Calculated properties

W₂C [P3̄1m], Ca diffusion via vacancies, substitutional on the W site, paired with V_W; PBEsol on r2SCAN geometries (remark: not checked against measurements; activation energies built on it missed their lab check); migration energy along [001] 3.67 eV; upper bound on the migration barrier for three-dimensional diffusion 3.74 eV; highest saddle-point energy for solute jumps, relative to the most stable solute–vacancy pair 1.79 eV